[GGA-PBE] Li2ZnTiH8 (P-1) (remark: doubtful): me* = 1.53 mₑ
[r²SCAN] CdZn2SeTe2 (Cm), -1.2% biaxial strain in the (010) plane: me* = 0.11 mₑ
[GGA-PBEsol] ScInN2 (P4/mmm), -0.5% uniaxial strain along [110]: me* = 0.11 mₑ
[PBE+D3(BJ)] chalcopyrite silver aluminum telluride, (001)-plane biaxial strain: +1.5%: me* = 0.12 mₑ
[GGA-PBE] Sc2CdS4 (I-42d): me* = 0.76 mₑ
[GGA-PBEsol] ordered Sb2Se2.5S0.5, two-dimensional (2D) nanosheet, uniaxially strained in-plane by +1.6%, normal to a shortest lattice vector: me* = 0.25 mₑ
[GGA-PBEsol] Ag6AsPS6 (R3), +2.4% uniaxial strain along [0001], other dimensions held: me* = 0.46 mₑ
[GGA-PBE] silica (SiO2) (P6222), +1% strain along [0001], no Poisson relaxation: me* = 0.52 mₑ [experimental value: SiO2 (amorphous): electron mass 0.5 m_e (film, tunnelling effective mass, thermally grown thin oxide, Fowler-Nordheim tunnelling)]
[GLLB-SC] GeSi2O6 (C2): me* = 0.60 mₑ
[WC] Ba3MgNb2O9 (P-3m1), at 10 GPa: me* = 0.67 mₑ
[GGA-PBE] ScAlO3 (I4/mcm): me* = 1.25 mₑ
[GGA-PBEsol] Mg7S6Se (Imm2): me* = 0.24 mₑ